Calculated properties

Compound  Space group  Case  Theory  Remark  Surface energy per unit area [J/m²]
CsCl-type OsAl  -  (110) face, slab thickness = 6.4 Å  r2SCAN+rVV10  doubtful: it includes the strain energy of another functional's geometry  2.92
orthorhombic Mg2CuNiGe2  Ibam  (010) face, slab thickness = 12.3 Å  r2SCAN  -  0.91
monoclinic Pd5Ag2  C2/c  (001) face, slab thickness = 10.7 Å  PBEsol  -  1.81
tetragonal BaZn2Bi2  I4/mmm  (100) face, slab thickness = 7.5 Å  HSE06  doubtful: it includes the strain energy of another functional's geometry  0.40